- an As dangling bond (backed by one As, one Ga and one In) with added F near the interface of Al2O3 on As-terminated In0.5Ga0.5As(001), 1.3 Å into the In0.5Ga0.5As from interface 2, the lower As-terminated (001) face of In0.5Ga0.5As against Al2O3: TASK (remark: one site in one model; shallow levels aren't counted; a lower structure may be missing; the passivant doesn't stay bonded at the defect; the defect moves or rebonds away from this site) stable charge with the Fermi level at the VBM of In0.5Ga0.5As -1 e, stable charge with the Fermi level at the CBM of In0.5Ga0.5As -2 e
- amorphous MoO3 surface bearing 4.1 OH groups per square nanometer, a model of the native oxide on Mo metal, reaction O-H* + MoOF4 → O-MoF4(OH)*, 1.46 nm² of surface per supercell: r2SCAN+rVV10 (remark: not checked against measurements; one patch of a glass that a learned potential made) reaction energy (from the separated reactants to the adsorbed products) -0.25 eV
- OH-terminated amorphous HfO2 (6.7 OH nm⁻²), C atom (bonded to 2 H and 2 C; one of 2 alike) of intact adsorbed BuOH, surface concentration Γ = 0.84 nm⁻²: r2SCAN ΔSCF on r2SCAN+rVV10 geometries (remark: its lab check passed, but had no case like this; one small patch, and a learned potential made the glass) core-level C 1s binding energy (from the vacuum level of the adsorbate-free surface, calibrated to one measured line) 289.62 eV
- Si(100)-(2×1), with one H on each dimer atom, etch step Cl2(g) → Cl (held as an anion, near the surface but with no covalent bond to it) + Cl (on a further Si and a further Si), with the surface's Si-Si parted (the first reaction of Cl2 near the Si-Si back bond of (*Si)2SiCl2; once the site has reacted with 1 HCl), 1.18 nm² cell: r2SCAN+rVV10 (remark: not checked against measurements) adsorption energy before reaction (negative if bound) -0.28 eV, reaction energy (from the separated reactants to the product) -1.38 eV
- rock salt AlN with Sc on 50% of the cation sites, stress-free, one quasi-random Al24Sc24N48 cell: LDA (remark: the same calculation in r2SCAN+rVV10 missed its lab check) energy relative to the wurtzite phase -204.0 meV per formula unit
- monoclinic InGaZnO4 (IGZO) (space group No. 10), O self-interstitial, no cation disorder, net spin moment per supercell 1 μB in charge state -1 and 0 μB in charge state -2: r2SCAN + one-dimensional multiphonon theory with HSE06 coupling (remark: one charge is never the lowest (negative U); such values missed their lab check badly, and real capture can be far faster) direct multiphonon capture cross-section at 300 K (electron capture at charge -1) 1.7e-19 cm²
- lone lithium atom on a free-standing one-layer 1H-MoSe2 membrane with one missing Se atom in the top face: HSE06+rVV10 on r2SCAN+rVV10 geometries (remark: the same calculation in r2SCAN+rVV10 missed its lab check; the top is a crossing of two electronic states) energy relative to the free atom (at the transition state for passing through) 0.65 eV, energy relative to an adatom on the pristine sheet (at the transition state for passing through) 2.28 eV
- gas-phase dissociation SnMe3(NEt2)⁺ → SnMe2(NEt2)⁺ + CH3: ωB97M-V//ωB97X-D3(BJ) (remark: not checked against measurements) dissociation energy at 0 K 1.88 eV